[PBEsol on HSE06 geometries] monoclinic HfO2 (P21/c), vacancy of O next to a vacancy of O, charge -1, spin 1/2, on the O site with 4 Hf at a mean 2.20 Å and the O site with 4 Hf at a mean 2.20 Å, about Ci symmetry: net spin on all the Hf atoms = 0.73 electrons, net spin on all the O atoms = 0.27 electrons